First-principles data

Q: What does r²SCAN+rVV10 give for the 2D heterostructure MoSeS/ZrSeS?
A: The binding energy is 15.4 meV/Å², the spacing is 3.35 Å and the interface dipole is -0.0117 eV.

Task: estimate the r²SCAN+rVV10 result for NbB(001) (Cmcm) on Ag₃Sn(001) (Pmmn).
Answer: work of separation 2.41 J/m², shortest distance across 2.27 Å and contact potential -0.888 eV

Task: estimate the r²SCAN+rVV10 with HSE06 band edges result for I-42d AgGaS2(101) on Fm-3m MgO(100).
Answer: valence offset (film less substrate) 2.37 eV and conduction offset (film less substrate) -2.05 eV

Task: estimate the r²SCAN+rVV10 with HSE06 band edges result for a Pt(110) (Fm3̄m) contact on Ag₂SO₄(111) (Fddd), lattice match 4 (remark: this method failed a lab check: a barrier's change between two metals on one substrate).
Answer: electron barrier 1.86 eV and hole barrier 1.30 eV